Within one-shot HSE06 on r2SCAN+rVV10 orbitals and geometries, an unsupported (100) nanosheet comprising 8 cationic layers of t-Hf0.5Zr0.5O2 (P42/nmc) (indexed on a 3.6 × 3.6 × 5.2 Å cell, Hf and Zr in alternate planes, with 5 H2O taken up on each face per 37 Å² cell) (remark: this method missed its lab check; it may have no barrier to the lower form; some molecules are loosely bound and turn easily; sensitive to the arrangement of H; only metastable; the k-mesh can miss a band edge) is found to have an ionisation energy (from the bulk band edge, mean of both faces) of 6.71 eV.

Within r2SCAN+rVV10, a freestanding HfO2 membrane with (101) faces and 8 cation layers, derived from the polar oIII polymorph (Pca2_1) (polar axis c, with 3 H2O taken up on each face per 36 Å² cell) (remark: not checked against measurements; it may have no barrier to the lower form; sensitive to the arrangement of H; only metastable; the k-mesh can miss a band edge) is found to have an ionisation energy (polarization's positive face) of 3.98 eV, an electron affinity (polarization's positive face) of 0.78 eV and a calculated band gap (counting any surface states) of 3.20 eV.

Within r2SCAN+rVV10, an unsupported (101) nanosheet comprising 6 cationic layers of t-Hf0.5Zr0.5O2 (P42/nmc) (indexed on a 3.6 × 3.6 × 5.2 Å cell, Hf and Zr in alternate planes, bare, doped with 1 Ta for Hf and 1 N for O per 45 Å² cell, dopants in the outermost cation layer) (remark: not checked against measurements; the doped film is only metastable; the k-mesh can miss a band edge) is found to have an ionisation energy (face near the dopants) of 6.97 eV, an ionisation energy (far face) of 6.73 eV, an electron affinity (face near the dopants) of 3.00 eV, an electron affinity (far face) of 2.76 eV and a calculated band gap (counting any surface states) of 3.98 eV.

Within one-shot HSE06 on r2SCAN+rVV10 orbitals and geometries, a freestanding Hf0.5Zr0.5O2 membrane with (100) faces and 6 cation layers, derived from the polar oIII polymorph (Pca2_1) (polar axis c, Hf and Zr in alternate planes, 1×2 cell, bare, doped with 2 Lu for Hf and 1 O vacancy per 51 Å² cell, dopants in the middle layers) (remark: not checked against measurements; the k-mesh can miss a band edge; 4f levels left out) is found to have an ionisation energy (face with the higher vacuum level before doping) of 8.23 eV, an ionisation energy (face with the lower vacuum level before doping) of 8.42 eV, an electron affinity (face with the higher vacuum level before doping) of 2.95 eV, an electron affinity (face with the lower vacuum level before doping) of 3.14 eV and a calculated band gap (counting any surface states) of 5.28 eV.

Within r2SCAN+rVV10, an unsupported ZnO(110) film (NaCl structure, Fm-3m, 10 cation layers) (2×2 cell, with 3 H2O taken up on each face per 51 Å² cell) (remark: the same calculation in HSE06 missed its lab check; sensitive to the arrangement of H; the k-mesh can miss a band edge) is found to have an ionisation energy (from the bulk band edge, mean of both faces) of 4.51 eV.

an isolated slab of 6 cation layers cleaved from bulk rutile GeO2 (P42/mnm) along the (101) plane (2×1 cell, with 1 × (O replaced by 2 Cl) on each face per 46 Å² cell) was studied in r2SCAN+rVV10 (remark: the same calculation in HSE06 missed its lab check; the k-mesh can miss a band edge), where its ionisation energy (from the bulk band edge, face with the higher vacuum level) equals 8.33 eV and its ionisation energy (from the bulk band edge, face with the lower vacuum level) equals 8.28 eV.

Within one-shot HSE06 on r2SCAN+rVV10 orbitals and geometries, a free-standing (001) film of 6 cation layers cut from monoclinic (P21/c) ZrO2 (2×1 cell, bare, doped with 2 Y for Zr and 1 O vacancy per 54 Å² cell, dopants in the outermost cation layer) (remark: not checked against measurements; the k-mesh can miss a band edge) is found to have an ionisation energy (face near the dopants) of 7.41 eV, an ionisation energy (far face) of 8.60 eV, an electron affinity (face near the dopants) of 2.26 eV, an electron affinity (far face) of 3.44 eV and a calculated band gap (counting any surface states) of 5.15 eV.

a free-standing (110) film of 4 cation layers cut from rutile (P42/mnm) TiO2 (2×1 cell, with 1 × (3 O replaced by 2 N) on each face per 38 Å² cell) was studied in r2SCAN+rVV10 (remark: not checked against measurements; the k-mesh can miss a band edge), where its ionisation energy (mean of both faces) equals 6.62 eV, its electron affinity (mean of both faces) equals 4.38 eV and its calculated band gap (counting any surface states) equals 2.24 eV.

Within one-shot HSE06 on r2SCAN+rVV10 orbitals and geometries, a vacuum-separated Hf0.5Zr0.5O2 (001) slab containing 6 cation layers and constructed from the monoclinic structure (space group P21/c) (Hf and Zr in alternate planes, 2×1 cell, bare, doped with 2 Gd for Hf and 1 O vacancy per 53 Å² cell, dopants in the middle layers) (remark: not checked against measurements; the k-mesh can miss a band edge; 4f levels left out) is found to have an ionisation energy (face with the higher vacuum level before doping) of 8.00 eV, an ionisation energy (face with the lower vacuum level before doping) of 8.13 eV, an electron affinity (face with the higher vacuum level before doping) of 3.50 eV, an electron affinity (face with the lower vacuum level before doping) of 3.64 eV and a calculated band gap (counting any surface states) of 4.49 eV.

a free-standing (101) film of 6 cation layers cut from anatase (I41/amd) TiO2 (2×1 cell, bare, doped with 2 Y for Ti and 1 O vacancy per 39 Å² cell, dopants in the middle layers) was studied in one-shot HSE06 on r2SCAN+rVV10 orbitals and geometries (remark: not checked against measurements; the k-mesh can miss a band edge), where its ionisation energy (face with the higher vacuum level) equals 8.39 eV and its ionisation energy (face with the lower vacuum level) equals 8.21 eV.

a freestanding ZrO2 membrane with (111) faces and 5 cation layers, derived from the polar oIII polymorph (Pca2_1) (polar axis c, with 1 × (3 O replaced by 2 N) on each face per 46 Å² cell) was studied in one-shot HSE06 on r2SCAN+rVV10 orbitals and geometries (remark: not checked against measurements; the k-mesh can miss a band edge), where its ionisation energy (polarization's positive face) equals 5.55 eV, its electron affinity (polarization's positive face) equals 1.65 eV, its electron affinity (polarization's negative face) equals 2.71 eV and its calculated band gap (counting any surface states) equals 3.90 eV.

Within r2SCAN+rVV10, a free-standing (101) film of 6 cation layers cut from tetragonal (P42/nmc) ZrO2 (indexed on a 3.6 × 3.6 × 5.2 Å cell, 1×2 cell, bare, doped with 2 Al for Zr and 1 O vacancy per 91 Å² cell, dopants in the middle layers) (remark: not checked against measurements; the k-mesh can miss a band edge) is found to have an ionisation energy (face with the higher vacuum level) of 7.33 eV, an ionisation energy (face with the lower vacuum level) of 7.07 eV, an electron affinity (face with the higher vacuum level) of 3.11 eV, an electron affinity (face with the lower vacuum level) of 2.84 eV and a calculated band gap (counting any surface states) of 4.22 eV.

Within r2SCAN+rVV10, an isolated slab of 6 cation layers cleaved from bulk rutile TiO2 (P42/mnm) along the (110) plane (2×1 cell, bare, doped with 1 Ta for Ti and 1 N for O per 38 Å² cell, dopants in the second cation layer) (remark: not checked against measurements; the k-mesh can miss a band edge) is found to have an ionisation energy (face near the dopants) of 7.55 eV, an ionisation energy (far face) of 7.44 eV, an electron affinity (face near the dopants) of 5.39 eV, an electron affinity (far face) of 5.28 eV and a calculated band gap (counting any surface states) of 2.17 eV.

a freestanding ZrO2 membrane with (001) faces and 6 cation layers, derived from the polar oIII polymorph (Pca2_1) (polar axis c, 1×2 cell, with 2 × (OH⁻ added on the positive face and H⁺ added on the negative face), doped with 2 Dy for Zr and 1 O vacancy per 53 Å² cell, dopants in the outermost cation layer at the polarization's positive face) was studied in one-shot HSE06 on r2SCAN+rVV10 orbitals and geometries (remark: not checked against measurements; includes a lasting rearrangement of the host; sensitive to the arrangement of H; the k-mesh can miss a band edge; 4f levels left out), where its ionisation energy (polarization's positive face) equals 7.45 eV, its ionisation energy (polarization's negative face) equals 6.28 eV, its electron affinity (polarization's positive face) equals 2.47 eV, its electron affinity (polarization's negative face) equals 1.31 eV and its calculated band gap (counting any surface states) equals 4.98 eV.

a freestanding ZrO2 membrane with (001) faces and 6 cation layers, derived from the polar oIII polymorph (Pca2_1) (polar axis c, 1×2 cell, with 2 × (OH⁻ added on the positive face and H⁺ added on the negative face), doped with 1 La for Zr and 1 F for O per 53 Å² cell, dopants in the middle layers) was studied in r2SCAN+rVV10 (remark: not checked against measurements; sensitive to the arrangement of H; the k-mesh can miss a band edge), where its ionisation energy (polarization's positive face) equals 6.83 eV, its ionisation energy (polarization's negative face) equals 6.94 eV, its electron affinity (polarization's positive face) equals 2.87 eV, its electron affinity (polarization's negative face) equals 2.99 eV and its calculated band gap (counting any surface states) equals 3.95 eV.

Within one-shot HSE06 on r2SCAN+rVV10 orbitals and geometries, a free-standing (110) film of 4 cation layers cut from rutile (P42/mnm) SnO2 (2×1 cell, with 2 NH3 taken up on each face per 43 Å² cell) (remark: not checked against measurements; sensitive to the arrangement of H; the k-mesh can miss a band edge) is found to have an ionisation energy (mean of both faces) of 6.47 eV, an electron affinity (mean of both faces) of 3.18 eV and a calculated band gap (counting any surface states) of 3.29 eV.

Within r2SCAN+rVV10, a free-standing (-201) film of 6 cation layers cut from β (C2/m) Ga2O3 (indexed on a 12.2 × 3.0 × 5.8 Å cell, 2×1 cell, with 1 × (O replaced by 2 Cl) on each face per 45 Å² cell) (remark: not checked against measurements; the k-mesh can miss a band edge) is found to have an ionisation energy (mean of both faces) of 8.54 eV, an electron affinity (mean of both faces) of 5.61 eV and a calculated band gap (counting any surface states) of 2.94 eV.

a freestanding (100)-oriented cubic fluorite CeO2 (Fm-3m) film 6 cation layers thick (at +2% biaxial strain, bare) was studied in r2SCAN+rVV10 (remark: the same calculation in HSE06 missed its lab check; the k-mesh can miss a band edge), where its ionisation energy (from the bulk band edge, mean of both faces) equals 7.41 eV.

a freestanding ZrO2 membrane with (100) faces and 6 cation layers, derived from the polar oIII polymorph (Pca2_1) (polar axis c, 1×2 cell, bare, doped with 1 Ba for Zr and 1 O vacancy per 51 Å² cell, dopants in the second cation layer) was studied in one-shot HSE06 on r2SCAN+rVV10 orbitals and geometries (remark: not checked against measurements; includes a lasting rearrangement of the host; the k-mesh can miss a band edge), where its ionisation energy (face near the dopants) equals 8.35 eV, its ionisation energy (far face) equals 8.35 eV, its electron affinity (face near the dopants) equals 3.12 eV, its electron affinity (far face) equals 3.12 eV and its calculated band gap (counting any surface states) equals 5.23 eV.

a vacuum-separated Hf0.5Zr0.5O2 (001) slab containing 6 cation layers and constructed from the monoclinic structure (space group P21/c) (Hf and Zr in alternate planes, 2×1 cell, bare, doped with 2 Sc for Hf and 1 O vacancy per 53 Å² cell, dopants in the outermost cation layer at the face with the lower vacuum level before doping) was studied in r2SCAN+rVV10 (remark: not checked against measurements; the k-mesh can miss a band edge), where its ionisation energy (face with the higher vacuum level before doping) equals 8.11 eV, its ionisation energy (face with the lower vacuum level before doping) equals 7.40 eV, its electron affinity (face with the higher vacuum level before doping) equals 3.75 eV, its electron affinity (face with the lower vacuum level before doping) equals 3.04 eV and its calculated band gap (counting any surface states) equals 4.36 eV.

Within one-shot HSE06 on r2SCAN+rVV10 orbitals and geometries, an isolated slab of 6 cation layers cleaved from bulk rutile GeO2 (P42/mnm) along the (110) plane (2×1 cell, bare, doped with 2 Y for Ge and 1 O vacancy per 36 Å² cell, dopants in the outermost cation layer) (remark: not checked against measurements; the k-mesh can miss a band edge) is found to have an ionisation energy (face near the dopants) of 8.46 eV, an ionisation energy (far face) of 9.06 eV, an electron affinity (face near the dopants) of 5.08 eV, an electron affinity (far face) of 5.68 eV and a calculated band gap (counting any surface states) of 3.38 eV.

a vacuum-separated Hf0.5Zr0.5O2 (001) slab containing 6 cation layers and constructed from the monoclinic structure (space group P21/c) (Hf and Zr in alternate planes, 2×1 cell, bare, doped with 1 Mg for Hf and 1 O vacancy per 53 Å² cell, dopants in the middle layers) was studied in one-shot HSE06 on r2SCAN+rVV10 orbitals and geometries (remark: not checked against measurements; the k-mesh can miss a band edge), where its ionisation energy (face with the higher vacuum level before doping) equals 8.89 eV, its ionisation energy (face with the lower vacuum level before doping) equals 8.11 eV, its electron affinity (face with the higher vacuum level before doping) equals 3.57 eV, its electron affinity (face with the lower vacuum level before doping) equals 2.79 eV and its calculated band gap (counting any surface states) equals 5.32 eV.

a freestanding ZrO2 membrane with (001) faces and 6 cation layers, derived from the polar oIII polymorph (Pca2_1) (polar axis c, 1×2 cell, with 2 × (OH⁻ added on the positive face and H⁺ added on the negative face), doped with 2 In for Zr and 1 O vacancy per 53 Å² cell, dopants in the middle layers) was studied in r2SCAN+rVV10 (remark: not checked against measurements; sensitive to the arrangement of H; the k-mesh can miss a band edge), where its ionisation energy (polarization's positive face) equals 6.59 eV, its ionisation energy (polarization's negative face) equals 7.03 eV, its electron affinity (polarization's positive face) equals 2.59 eV, its electron affinity (polarization's negative face) equals 3.03 eV and its calculated band gap (counting any surface states) equals 4.00 eV.

Within r2SCAN+rVV10, an unsupported (101) nanosheet comprising 6 cationic layers of t-ZrO2 (P42/nmc) (indexed on a 3.6 × 3.6 × 5.2 Å cell, bare, doped with 2 Sm for Zr and 1 O vacancy per 45 Å² cell, dopants in the outermost cation layer) (remark: not checked against measurements; the k-mesh can miss a band edge; 4f levels left out) is found to have an ionisation energy (face near the dopants) of 6.50 eV, an ionisation energy (far face) of 7.09 eV, an electron affinity (face near the dopants) of 2.28 eV, an electron affinity (far face) of 2.87 eV and a calculated band gap (counting any surface states) of 4.22 eV.

Within HSE06 on r2SCAN+rVV10 geometries, an unsupported (11-20) film of hexagonal (P-3m1) La2O3, 8 cation layers thick (indexed on a 3.9 × 3.9 × 6.1 Å cell, with 2 HF taken up on each face per 41 Å² cell) (remark: not checked against measurements; sensitive to the arrangement of H; the k-mesh can miss a band edge) is found to have an ionisation energy (mean of both faces) of 5.79 eV, an electron affinity (mean of both faces) of 0.86 eV and a calculated band gap (counting any surface states) of 4.92 eV.